Simulation summary

At the WC level, TaMo8 (I4/mmm) (at a pressure of 4.5 GPa) shows a density of states within about 0.2 eV of the Fermi level of 0.527 states/eV per atom.

At the AM05 level, LaHf2Zn3In6 (C2/m) shows a density of states within about 0.4 eV of the Fermi level of 0.375 states/eV per atom.

At the r²SCAN level, Ni2GeO4 (Fd-3m) (at 16 GPa) shows a computed band gap of 2.24 eV.

At the r²SCAN level, RbAlC2O6 (R-3) shows a static dielectric constant of 5.8.

According to MVS, IrNiCu (P3m1) (in the unit cell of CoNiCu) has a net magnetic moment of 0.42 μB per atom.

At the GGA-PBEsol level, GaAl2N3 (Imm2) (at a pressure of 10 GPa) shows a volume of 10.3 Å³ per atom.

At the HSE level, CaZrTeO6 (P312) shows a computed band gap of 4.54 eV.

According to GGA-PBEsol, Sc3In2Al2N7 (R-3m) (-2% biaxial strain in the (0001) plane) has an energy relative to the unstrained cell of 13.87 meV/atom and a mean in-plane stress, positive in tension of -10.71 GPa.

At the GGA-PBEsol level, Ba4PO (P2/m) (remark: without LO-TO splitting) shows a highest zone-center phonon frequency of 244 cm⁻¹.

According to SCAN, CaY2Pt3 (P4/mmm) has a density of states within about 0.2 eV of the Fermi level of 0.451 states/eV per atom.

At the r²SCAN level, Ba4Pt (P2/m) shows a density of states within about 0.2 eV of the Fermi level of 0.783 states/eV per atom, a shear modulus (Hill average) of 4.70 GPa, a Young's modulus (Hill average) of 12.36 GPa, a Poisson's ratio (Hill average) of 0.313, a longitudinal speed of sound in a polycrystal of 1.960 km/s and a transverse speed of sound in a polycrystal of 1.022 km/s.

At the r²SCAN level, In4NP3 (R3m) ((0001) biaxial strain, ε = +3%) shows a volume of 24.1 Å³ per atom.

At the r²SCAN level, InAl7N5As2P (Pm) shows a mean distance from P to its 4 nearest neighbours of 2.312 Å and a mean distance from As to its 4 nearest neighbours of 2.325 Å.

According to optB88-vdW, TiTa2V3N6 (P3m1) (in the unit cell of TiTa2Nb3N6) has a net magnetic moment of 0.07 μB per atom.

At the r2SCAN+D3(BJ) level, HfIr2Ga (I4/mmm) ((001) biaxial strain, ε = -2.4%) shows a volume of 15.1 Å³ per atom.

According to r2SCAN+D4, AgBSSe (I212121) has a mean electron effective mass of 0.36 electron masses.